Within PBEsol ΔSCF on r2SCAN+rVV10 geometries, a surface Ti atom (bonded to 8 Si, and to Cl and Si of the adsorbate; 0.1 Å above the adsorbate-free surface's top heavy atom; one of 2 alike) beside reacted Si2Cl6 (split into Cl2Si2 (on Si and Ti), 3 × Cl (on Ti) and Cl (on Si and Ti)) on bare (001) surface of C54-TiSi2 (coverage 0.64 per nm²) (remark: its lab check passed, but had no case like this; the thin slab distorts; the surface is metastable, as it has a lower form; its calibration, in a metal, may not carry over; other products may be lower) is found to have a core-level Ti 2p3/2 binding energy (from the Fermi level, calibrated to one measured line) of 454.10 eV.
Within r2SCAN ΔSCF on r2SCAN+rVV10 geometries, a Ti atom (in Cl3Ti; bonded to 3 Cl, and to 2 O of the surface) of the adsorbed product of the step O-H* + TiCl4 → O-TiCl3* + HCl on hydroxylated monoclinic HfO2(-111) surface (2.3 terminal OH/nm², 2.3 bridging OH/nm²) (coverage 0.76 per nm²) (remark: its lab check passed, but had no case like this; its calibration, in a metal, may not carry over; the product may have lower forms; less sure, as electrons probably drifted into a level that the hole pulls down; less sure for a transition metal in a compound) is found to have a core-level Ti 2p3/2 binding energy (from the vacuum level of the adsorbate-free surface, calibrated to one measured line) of 462.65 eV.
Within RPBE ΔSCF on r2SCAN+rVV10 geometries, a surface Ti atom (bonded to 5 N, and to C of the adsorbate; level with the adsorbate-free surface's top heavy atom) beside intact adsorbed acetylacetone (enol) on clean (100) surface of TiN (coverage 0.86 per nm²) (remark: its lab check passed, but had no case like this; its calibration, in a metal, may not carry over) is found to have a core-level Ti 2p3/2 binding energy (from the Fermi level, calibrated to one measured line) of 454.90 eV.
Within PBEsol ΔSCF on r2SCAN geometries, a Ti atom (bonded to 3 N at 2.08 to 2.11 Å; in the electrode's outer plane) in a stack of metal-insulator-metal stack of monoclinic (001) HfO2 with (111) TiN electrodes (remark: atoms' shifts narrowly missed their lab check; one small model of the interface) is found to have a core-level Ti 2p3/2 binding energy (from the Fermi level, calibrated to one measured line) of 455.05 eV, a core-level Ti 2p binding-energy shift (relative to the mean line inside the electrode) of -0.59 eV, an initial-state part of the Ti 2p shift (relative to the mean line inside the electrode) of -0.48 eV and a final-state (screening) part of the Ti 2p shift (relative to the mean line inside the electrode) of -0.11 eV.